With r2SCAN, we obtain for monoclinic Sc3MgN (#6) a formation energy of -0.83 eV atom⁻¹.
With HSE06, we obtain for H-type La2Si2O7 (P-1) a calculated minimum direct energy gap of 6.86 eV and a calculated band gap including spin-orbit coupling of 6.82 eV.
With r2SCAN+rVV10, we obtain for RbBe2NpCl8 (R-3) a density of states effective mass for electrons of 23 m_e, an effective DOS Nc (T = 300 K) of 2.7e+21 cm^-3, an energy offset of the next same-spin conduction band of 0.12 eV, an exchange splitting between the conduction band minima of the two spin channels of 0.80 eV, a mdh* of 22 m_e and a hole effective density of states (Nv) at 300 K of 2.6e+21 cm^-3.
Calculations on ScZr2ZnO (P4/mmm) with r2SCAN yield a free-carrier plasma frequency of 3.50 eV, a vF,rms of 3.70 ×10⁵ m/s, a product of electrical resistivity ρ and carrier mean free path λ of 16.2 ×10⁻¹⁶ Ω m², a smallest principal plasma frequency of 3.25 eV, a maximum plasma frequency of 3.97 eV and a product of bulk resistivity and mean free path (ρ0λ) along the optimal axis of 12.5 ×10⁻¹⁶ Ω m².